Computed values

According to PET-OMat-S (machine-learned potential), a neutral Zr-site vacancy in ZrRuAl in No. 157 (27-atom cell, from the pure elements) has a defect formation enthalpy ΔH_f of 3.55 eV. At the TM level, a neutral Li interstitial defect in AgCd3PS6 in No. 9 (44-atom cell, from the pure elements) (remark: doubtful: it includes the strain energy of another functional's geometry) shows a defect formation enthalpy ΔH_f of -0.62 eV.